Crystal, Space group, Case, Theory, Remark, Result
monoclinic Sn3S2Se4, #12, -, PBE, doubtful, directional harmonic mean hole mass ⟨1/m_h*⟩⁻¹ 2.306 m_0
triclinic ZnCd2MgTe3S, #1, -, GLLB-SC, -, directional harmonic mean hole mass ⟨1/m_h*⟩⁻¹ 0.327 m_0
rhombohedral boron nitride, -, "2D form, 2L", LDA, -, directional harmonic mean hole mass ⟨1/m_h*⟩⁻¹ 1.401 m_0
rhombohedral Sn2GeSi3N8, #160, -, PBEsol, -, directional harmonic mean hole mass ⟨1/m_h*⟩⁻¹ 1.116 m_0; G_H 151.4 GPa; aggregate Young's modulus Y (VRH) 373.1 GPa; stiffness matrix element C11 463.3 GPa; stiffness matrix element C12 131.9 GPa; stiffness matrix element C13 98.70 GPa
orthorhombic Al3GaPSbAs2, #38, -, PBE, -, directional harmonic mean hole mass ⟨1/m_h*⟩⁻¹ 0.161 m_0; G_H 38.18 GPa; aggregate Young's modulus Y (VRH) 95.45 GPa; largest normal-mode wavenumber at the simulation cell's Brillouin-zone center 379.8 cm⁻¹; mixing energy relative to GaAl3PSb3 and GaAl3PAs3 in the Amm2 structure 18.31 meV/atom
Li4HfZrO6, C2, -, PBE, doubtful, directional harmonic mean hole mass ⟨1/m_h*⟩⁻¹ 1.257 m_0
orthorhombic In2Sc3N5, #71, -, PBE, -, directional harmonic mean hole mass ⟨1/m_h*⟩⁻¹ 0.532 m_0
monoclinic Al3Ga2InAs2P4, #8, -, LDA, -, directional harmonic mean hole mass ⟨1/m_h*⟩⁻¹ 0.259 m_0
monoclinic W2SSe3, #12, "2D form, 2L", GLLB-SC, -, directional harmonic mean hole mass ⟨1/m_h*⟩⁻¹ 1.087 m_0
orthorhombic lanthanum orthoantimonate (LaSbO4), #36, -, PBEsol, doubtful, directional harmonic mean hole mass ⟨1/m_h*⟩⁻¹ 2.508 m_0
rhombohedral NbNa2SbO6, #146, -, PBE, doubtful, directional harmonic mean hole mass ⟨1/m_h*⟩⁻¹ 4.243 m_0
hexagonal Na3I2Br, #187, -, PBE+D3(BJ), -, directional harmonic mean hole mass ⟨1/m_h*⟩⁻¹ 0.863 m_0